Task: estimate the r2SCAN+rVV10 result for MoSe2Te2W [P-6m2] (calculated at 300 K).
Answer: 3rd-order/2nd-order force ratio in percent for thermal displacements with classical statistics 13, 4ph percentage of the scattering rate of heat-carrying modes 3 and percentage of κ_lat carried by phonon coherences 0.00